DFT results

amorphous Si–Ca–Al–O (25.8 at.% Si, 7.6 at.% Ca, 2.9 at.% Al and 63.6 at.% O)
functional: r2SCAN
remark: a learned potential made the glass
static dielectric constant: 5.89

amorphous Zr–La–Nb–Ta–O (19.9 at.% Zr, 6 at.% La, 4.3 at.% Nb, 3 at.% Ta and 66.9 at.% O)
functional: r²SCAN+rVV10
remark: a learned potential made the glass
density: 5.820 g/cm³
Young's modulus: 114 GPa
mean coordination of the cations: 6.55
mean bond length: 2.185 Å
formation energy: -3.52 eV/atom

amorphous GeSeS (atomic ratio Ge:Se:S = 31:48:21)
functional: r²SCAN with HSE06's shift
remark: a learned potential made the glass
refractive index at 1550 nm: 2.338

amorphous Ge22In13Te42Se23
functional: r²SCAN with HSE06's shift
remark: a learned potential made the glass
refractive index at 1550 nm: 3.823

amorphous Fe69P24Mo7
functional: r2SCAN
remark: a learned potential made the glass
density: 7.242 g/cm³
mean coordination: 12.1
mean bond length: 2.572 Å
formation energy: -0.129 eV/atom

amorphous Hf29.4La4.8O65.9
functional: r2SCAN
remark: a learned potential made the glass
static dielectric constant: 18.5

amorphous Zr30Si25Hf23Y22 oxynitride with 26% N
functional: r²SCAN+rVV10
remark: a learned potential made the glass
density: 5.758 g/cm³
Young's modulus: 121 GPa
mean coordination of the cations: 5.64
mean bond length: 2.103 Å
formation energy: -3.00 eV/atom

amorphous La24Te76 oxide
functional: r²SCAN+rVV10
remark: a learned potential made the glass
density: 5.616 g/cm³
Young's modulus: 45.6 GPa
mean coordination of the cations: 4.77
mean bond length: 2.173 Å
formation energy: -1.71 eV/atom

amorphous GeAsTeSe (atomic ratio Ge:As:Te:Se = 17:31:23:29)
functional: r²SCAN with HSE06's shift
remark: a learned potential made the glass
refractive index at 1550 nm: 3.263

amorphous In–Si–Sn–W–O (24.5 at.% In, 5.1 at.% Si, 4.4 at.% Sn, 2.6 at.% W and 63.4 at.% O)
functional: r²SCAN+rVV10
remark: a learned potential made the glass
density: 6.224 g/cm³
Young's modulus: 101 GPa
mean coordination of the cations: 5.45
mean bond length: 2.071 Å
formation energy: -2.01 eV/atom

amorphous Si44C31H25 at 2.087 g/cm³
functional: r2SCAN
remark: a learned potential made the glass
static dielectric constant: 8.55

amorphous Al37.6Ti2O60.4
functional: r2SCAN
remark: a learned potential made the glass
static dielectric constant: 9.35

amorphous Si32.2Mg1.7O66.1
functional: r²SCAN with HSE06's shift
remark: a learned potential made the glass
theoretical Tauc gap: 7.61 eV
refractive index at 633 nm: 1.469

amorphous La–Zr–O (23.9 at.% La, 13.4 at.% Zr and 62.7 at.% O)
functional: r²SCAN+rVV10
remark: a learned potential made the glass
density: 5.994 g/cm³
Young's modulus: 96.2 GPa
mean coordination of the cations: 6.60
mean bond length: 2.361 Å
formation energy: -3.71 eV/atom

amorphous As26In17Se57
functional: r2SCAN
remark: a learned potential made the glass
static dielectric constant: 17.2

amorphous Ge38Sb7S55
functional: r²SCAN with HSE06's shift
remark: a learned potential made the glass; this method failed a lab check: Tauc gap, between like materials
theoretical Tauc gap: 1.45 eV

amorphous Al33.2La6.8O60
functional: r²SCAN+rVV10
remark: a learned potential made the glass
density: 3.939 g/cm³
Young's modulus: 128 GPa
mean coordination of the cations: 5.01
mean bond length: 1.987 Å
formation energy: -3.33 eV/atom

amorphous Si71Y29 oxynitride with 25% N
functional: r²SCAN+rVV10
remark: a learned potential made the glass
density: 3.440 g/cm³
Young's modulus: 101 GPa
mean coordination of the cations: 4.65
mean bond length: 1.926 Å
formation energy: -2.71 eV/atom

amorphous AsTeS (atomic ratio As:Te:S = 5:43:52)
functional: r²SCAN+rVV10
remark: a learned potential made the glass
density: 4.143 g/cm³
Young's modulus: 16.8 GPa
mean coordination: 2.16
mean bond length: 2.452 Å
formation energy: 0.117 eV/atom

amorphous Si69Al20Zr11 oxynitride with 31% N
functional: r2SCAN
remark: a learned potential made the glass
static dielectric constant: 7.79

amorphous Hf–Sc–O (25.5 at.% Hf, 9.4 at.% Sc and 65.1 at.% O)
functional: r²SCAN+rVV10
remark: a learned potential made the glass
density: 8.074 g/cm³
Young's modulus: 141 GPa
mean coordination of the cations: 6.24
mean bond length: 2.103 Å
formation energy: -3.75 eV/atom

amorphous Sn–Al–Zn–O (24.4 at.% Sn, 7.9 at.% Al, 3.6 at.% Zn and 64.2 at.% O)
functional: r²SCAN+rVV10
remark: a learned potential made the glass
density: 5.923 g/cm³
Young's modulus: 135 GPa
mean coordination of the cations: 5.52
mean bond length: 2.014 Å
formation energy: -2.02 eV/atom

amorphous Ta26.3Si2.6O71.1
functional: r2SCAN
remark: a learned potential made the glass
static dielectric constant: 16.1

amorphous Sn63Zn18In14Ga5 oxide
functional: r2SCAN
remark: a learned potential made the glass
static dielectric constant: 15.0

amorphous Si:H (82 at.% Si and 18 at.% H, ρ = 2.319 g/cm³)
functional: r²SCAN+rVV10
remark: a learned potential made the glass
Young's modulus: 108 GPa
mean coordination: 4.01
mean bond length: 2.331 Å
formation energy: 0.245 eV/atom
pressure: 4.1 GPa

amorphous In35.1Zn6.2O58.8
functional: r²SCAN with HSE06's shift
remark: a learned potential made the glass
refractive index at 633 nm: 2.151

amorphous Si58Al29Y13 oxide
functional: r²SCAN+rVV10
remark: a learned potential made the glass
density: 2.802 g/cm³
Young's modulus: 80.2 GPa
mean coordination of the cations: 4.41
mean bond length: 1.800 Å
formation energy: -3.13 eV/atom

amorphous Al–La–Si–O–N (32.7 at.% Al, 8.5 at.% La, 3.6 at.% Si, 27.6 at.% O and 27.6 at.% N)
functional: r²SCAN with HSE06's shift
remark: a learned potential made the glass
theoretical Tauc gap: 4.22 eV
refractive index at 633 nm: 2.003

amorphous GeAsSbTe (atomic ratio Ge:As:Sb:Te = 5:13:21:61)
functional: r²SCAN+rVV10
remark: a learned potential made the glass
density: 5.699 g/cm³
Young's modulus: 20.4 GPa
mean coordination: 2.68
mean bond length: 2.802 Å
formation energy: 0.0473 eV/atom

amorphous In75Al17W8 oxide
functional: r²SCAN with HSE06's shift
remark: a learned potential made the glass
theoretical Tauc gap: 3.02 eV
refractive index at 633 nm: 2.042

amorphous Sr–Si–O (23.5 at.% Sr, 17.7 at.% Si and 58.8 at.% O)
functional: a learned potential
density: 3.742 g/cm³
number density: 64.50 atoms/nm³
mean coordination of the cations: 5.646

amorphous Al58Hf23Ti19 oxide
functional: r²SCAN with HSE06's shift
remark: a learned potential made the glass
theoretical Tauc gap: 4.36 eV
refractive index at 633 nm: 1.944